DFT results

r2SCAN+rVV10 predicts that LiBiSn$_{2}$Te$_{4}$ [C2/m] has a static relative permittivity of 406.3.